Crystal & Space group & Case & Theory & Density of states within about 0.4 eV of the Fermi level [states/eV per atom] \\
\hline
Nb & P63/mmc & substitutional molybdenum (Mo_Nb) (16-fold site), 1 in 36 & r2SCAN+rVV10+SOC & 0.763 \\